Simulation summary

compound  case  functional  remark  layer-6-to-layer-2 fourfold-site segregation energy, negative if favourable [eV]  energy of segregation from the sixth to the second atomic layer at a threefold site, negative when favourable [eV]  ΔE(6→4), negative when favorable [eV]
clean β2(2×4)-reconstructed GaAs(001)  neutral Cd atom on Ga's site, slab model with a 2.55 nm² lateral cell  RPBE//r2SCAN+rVV10  r2SCAN+rVV10 missed its lab check; a carrier lies partly on the slab's underside; may include the trapping of the dopant's carrier  -0.13  -0.35  -0.19
clean β2(2×4)-reconstructed InAs(001)  neutral Ga atom on In's site, slab model with a 2.96 nm² lateral cell  r2SCAN+rVV10  this method missed its lab check  0.16  0.10  -0.01